r²SCAN predicts that Ba₈Ca₃ (C2/m) has a second-order elastic constant C44 of 8.7 GPa, a second-order elastic constant C55 of 7.9 GPa, a second-order elastic constant C66 of 3.1 GPa, a second-order elastic constant C15 of -0.8 GPa, a second-order elastic constant C25 of -2.3 GPa and a second-order elastic constant C35 of 5.1 GPa.